DFT results

dissociation step Mo(NH2)Cl2(ad) → MoCl2(ad) + NH2(ad) on β-Mo2N(001) with mixed Mo/N termination; RPBE//rev-vdW-DF2; activation barrier from the adsorbed reactant: 0.68 eV
reaction Ru(Me-amd)2(CO)2* → Ru(CH3NC(CH2)NCH3)(Me-amd)(CO)2* + H* on Ru(10-11), Me-amd: N,N'-dimethylacetamidinate; r2SCAN+rVV10//rev-vdW-DF2 (remark: the same calculation in rev-vdW-DF2 missed its lab check); activation barrier from the adsorbed reactant: 0.27 eV; energy of the transition state relative to the gas-phase reactant: -5.90 eV
reaction CH3CH2CH2(a) → CH3CHCH2(a) + H(a) on IrSi(011), Si termination, b < a < c axis convention; RPBE//rev-vdW-DF2; activation barrier from the adsorbed reactant: 1.16 eV
splitting of adsorbed CN into adsorbed carbon and nitrogen atoms on the iridium (111) surface already carrying 3.9 carbon atoms per square nanometer, 1.03 nm² cell; rev-vdW-DF2 (remark: this method missed its lab check on clean surfaces' barriers; the barrier may be too high, as the path starts above the reactants' lowest state; the layer rearranges into a higher form than its reference, and a lower one may exist; the search may have missed a lower arrangement of the layer); activation barrier from the adsorbed reactant: 2.20 eV; reverse activation barrier from the separately adsorbed products: 1.68 eV; energy of the transition state less that on the clean surface, both relative to the gas: 1.01 eV
the reaction Mo((CH3)3CN)2* → Mo(CH3C(CH2)(CH3)N)((CH3)3CN)* + H* on Mo(111); RPBE//rev-vdW-DF2; activation barrier from the adsorbed reactant: 0.85 eV
reaction CH3* → CH2* + H* on Al-terminated RuAl(100) precovered with 5.6 CH3 per nm², 1.07 nm² cell; rev-vdW-DF2 (remark: this method missed its lab check on clean surfaces' barriers; the layer rearranges into a higher form than its reference, and a lower one may exist); activation barrier from the adsorbed reactant: 1.67 eV
reaction WH2Cp2* → WHCp2* + H* on W(110); r2SCAN+rVV10//rev-vdW-DF2 (remark: the same calculation in rev-vdW-DF2 missed its lab check; the barrier may be far too high, as the path may not begin at the reactant's lowest pose; it probably has a faster way to split); activation barrier from the adsorbed reactant: 0.42 eV; energy of the transition state relative to the gas-phase reactant: -5.10 eV
dissociation step *CH3CH(CH2)NC(CH2)NC(CH3)CH3 → *CH3CH(CH2)NC(CH2)N + *CH3CCH3 on the (111) facet of NiSi terminated by both Ni and Si; rev-vdW-DF2 (remark: this method missed its lab check; the surface itself rearranges); activation barrier from the adsorbed reactant: 0.95 eV
dissociation step *CHCHCHCHCCHC → *CHCHCCHC + *C2H2 on the (111) facet of Rh; RPBE//rev-vdW-DF2; activation barrier from the adsorbed reactant: 1.23 eV
the reaction SiF* → F* + Si* on Si-terminated tetragonal MoSi2(112); rev-vdW-DF2 (remark: this method missed its lab check; the surface itself rearranges); activation barrier from the adsorbed reactant: 0.65 eV
dissociation of Ti(CH3CH(CH3)O)(NH2)* into Ti(NH2)* and CH3CH(CH3)O* on N/Ti-terminated TiN(100); rev-vdW-DF2 (remark: this method missed its lab check; the saddle has no imaginary mode on a rigid slab); activation barrier from the adsorbed reactant: 2.21 eV
the reaction AlH(CH3)F* → AlHF* + CH3* on Al/Rh-terminated RhAl(110); optB88-vdW//rev-vdW-DF2 (remark: the same calculation in rev-vdW-DF2 missed its lab check); activation barrier from the adsorbed reactant: 0.83 eV; energy of the transition state relative to the gas-phase reactant: -1.83 eV
the reaction CH2OH* → CHOH* + H* on Si/Ti-terminated Ti5Si3(0001); RPBE//rev-vdW-DF2 (remark: its magnetic state may differ from rev-vdW-DF2's; the program warned about an electronic state; the barrier may be too low, as DFT didn't follow the whole path); activation barrier from the adsorbed reactant: 1.14 eV
reaction CHNH(a) → HCN(a) + H(a) on PtSi(011), Si termination, b < a < c axis convention; r2SCAN+rVV10//rev-vdW-DF2 (remark: the same calculation in rev-vdW-DF2 missed its lab check); activation barrier from the adsorbed reactant: 1.59 eV
CNH2* dissociation into NH2* and C* on the Al-terminated Al3Ta(110) surface; rev-vdW-DF2 (remark: this method missed its lab check); activation barrier from the adsorbed reactant: 0.78 eV
reaction Ni(CO)4* → Ni(CO)3* + CO* on Al/Ni-terminated NiAl(110) precovered with 3.2 CH3 per nm², 0.94 nm² cell; rev-vdW-DF2 (remark: this method missed its lab check on clean surfaces' barriers; it may split as it lands); activation barrier from the adsorbed reactant: 0.09 eV